Calculated properties

We ran LAK on r²SCAN geometries on an O atom (neighbours Ga at 1.87 Å (which has 4 O), In at 2.04 Å (5 O), In at 2.11 Å (4 O); 2.51 Å from the defect) at an O vacancy holding one H (charge -1; as H on metal; the missing O was bonded to 1 Ga and 2 Zn; nearest metals Zn at 1.3 Å, Zn at 1.6 Å, Ga at 1.7 Å, In at 3.1 Å and Zn at 3.5 Å) in low-density a-InGaZnO$_{4}$ model with ρ = 5.24 g·cm⁻³ (remark: such values missed their lab check; a learned potential made the glass; metals trap two of the electrons, and in HSE06 such forms are almost never as stable as charge +1) and found that its ¹⁷O quadrupole coupling C_Q (eQV_zz/h) is 4.16 MHz and its electric-field-gradient (EFG) asymmetry η is 0.85.

When an O atom (bonded to 3 In and 1 Zn; 3.51 Å from the defect) at interstitial H (charge -1; as a hydroxyl; nearest metals Zn at 2.3 Å, Zn at 2.4 Å, In at 2.5 Å, In at 2.7 Å and In at 3.3 Å) in amorphous In-Ga-Zn-O (In:Ga:Zn = 2:1:2) is calculated with r²SCAN (remark: such values missed their lab check; a learned potential made the glass; metals trap two of the electrons, and in HSE06 such forms are almost never as stable as charge +1; includes a lasting rearrangement of the glass), the ¹⁷O quadrupole coupling C_Q (eQV_zz/h) is -2.89 MHz and the electric-field-gradient (EFG) asymmetry η is 0.30.

We ran HSE06 on r²SCAN geometries on an O atom (bonded to 3 Ga; 3.29 Å from the defect) at an O vacancy holding two H (charge 0; as two H on metals; the missing O was bonded to 1 In, 1 Ga and 2 Zn; nearest metals Zn at 1.7 Å, Ga at 1.9 Å, Zn at 2.3 Å, In at 2.4 Å and Zn at 3.5 Å) in amorphous In-Ga-Zn-O (In:Ga:Zn = 1:3:2) (remark: such values missed their lab check; a learned potential made the glass; the sign means little, as η is near 1) and found that its ¹⁷O quadrupole coupling C_Q (eQV_zz/h) is 4.87 MHz.

We ran LAK on r²SCAN geometries on an O atom (bonded to 2 In and 2 Zn at 1.97 to 2.25 Å) in amorphous In-Zn mixed oxide with a molar In-to-Zn ratio of 1:3 (quenched, defect-free, sample ID 2) (remark: such values missed their lab check; a learned potential made the glass) and found that its ¹⁷O quadrupole coupling C_Q (eQV_zz/h) is 1.99 MHz.

When an O atom (bonded to 1 In, 1 Ga and 2 Zn; 2.89 Å from the defect) at an O vacancy (charge 0; the missing O was bonded to 2 In and 2 Zn; nearest metals Zn at 1.7 Å, Zn at 1.8 Å, In at 2.4 Å, In at 2.7 Å and Zn at 2.7 Å) in amorphous In-Ga-Zn-O (In:Ga:Zn = 5:1:3) is calculated with LAK on r²SCAN geometries (remark: such values missed their lab check; a learned potential made the glass), the ¹⁷O quadrupole coupling C_Q (eQV_zz/h) is 2.35 MHz.

When an O atom (of a hydroxyl; neighbours In at 2.13 Å (which has 6 O), In at 2.19 Å (5 O), In at 2.30 Å (6 O); H at 1.000 Å; 1.0 Å from the defect) at interstitial H (charge +1; as a hydroxyl; nearest metals Ga at 2.5 Å, In at 2.6 Å, In at 2.6 Å, In at 2.9 Å and In at 2.9 Å) in amorphous In-Ga mixed oxide with a molar In-to-Ga ratio of 1:2 is calculated with LAK on r²SCAN geometries (remark: such values missed their lab check; a learned potential made the glass; includes a lasting rearrangement of the glass), the ¹⁷O quadrupole coupling C_Q (eQV_zz/h) is -4.86 MHz and the electric-field-gradient (EFG) asymmetry η is 0.75.

We ran LAK on r²SCAN geometries on an O atom (bonded to 3 In and 1 Zn; 3.17 Å from the defect) at an O vacancy holding one H (charge +1; as H on metal; the missing O was bonded to 4 In; nearest metals In at 2.1 Å, In at 2.3 Å, In at 2.3 Å, In at 2.5 Å and Ga at 3.5 Å) in amorphous In-Ga-Zn-O (In:Ga:Zn = 3:1:2) (remark: such values missed their lab check; a learned potential made the glass) and found that its ¹⁷O quadrupole coupling C_Q (eQV_zz/h) is -1.84 MHz.

We ran HSE06 on r²SCAN geometries on an O atom (bonded to 4 In; 3.20 Å from the defect) at an O vacancy holding two H (charge +2; as one H on metal and a hydroxyl; the missing O was bonded to 4 In; nearest metals In at 2.0 Å, In at 2.1 Å, In at 2.7 Å, In at 2.8 Å and In at 3.8 Å) in In$_{2}$O$_{3}$ (amorphous) (remark: such values missed their lab check; a learned potential made the glass) and found that its ¹⁷O quadrupole coupling C_Q (eQV_zz/h) is 3.02 MHz.

When an O atom (bonded to 2 In and 2 Zn at 1.99 to 2.17 Å) in amorphous In-Ga-Zn oxide (In:Ga:Zn = 2:1:1) (defect-free, quenched sample 5) is calculated with r²SCAN with semicore states (remark: such values missed their lab check; a learned potential made the glass), the ¹⁷O quadrupole coupling C_Q (eQV_zz/h) is 2.21 MHz.

We ran LAK on r²SCAN geometries on an O atom (bonded to 3 In and 1 Zn; 3.67 Å from the defect) at interstitial H (charge -1; as a hydroxyl; nearest metals In at 2.4 Å, Zn at 2.6 Å, In at 2.8 Å, In at 2.8 Å and In at 3.1 Å) in amorphous In-Ga-Zn-O (In:Ga:Zn = 4:1:1) (remark: such values missed their lab check; a learned potential made the glass; metals trap two of the electrons, and in HSE06 such forms are almost never as stable as charge +1; includes a lasting rearrangement of the glass) and found that its ¹⁷O quadrupole coupling C_Q (eQV_zz/h) is 3.93 MHz.

We ran LAK on r²SCAN geometries on an O atom (bonded to 2 Ga and 2 Zn; to 2 Ga and 1 Zn without the defect; 3.89 Å from the defect) at interstitial H (charge -1; as H on metal; nearest metals Ga at 1.6 Å, Ga at 2.2 Å, Ga at 3.0 Å, Zn at 3.1 Å and Zn at 3.3 Å) in amorphous Ga-Zn mixed oxide with a molar Ga-to-Zn ratio of 1:1 (remark: such values missed their lab check; a learned potential made the glass; usually not the lowest form at this charge; the sign means little, as η is near 1) and found that its ¹⁷O quadrupole coupling C_Q (eQV_zz/h) is -1.48 MHz.

When an O atom (bonded to 2 In and 2 Zn; 3.33 Å from the defect) at interstitial H (charge -1; as H on metal; nearest metals Zn at 1.7 Å, Zn at 1.8 Å, In at 2.6 Å, In at 2.9 Å and Ga at 3.0 Å) in amorphous In-Ga-Zn-O (In:Ga:Zn = 5:1:6) is calculated with LAK on r²SCAN geometries (remark: such values missed their lab check; a learned potential made the glass; usually not the lowest form at this charge), the ¹⁷O quadrupole coupling C_Q (eQV_zz/h) is 2.79 MHz.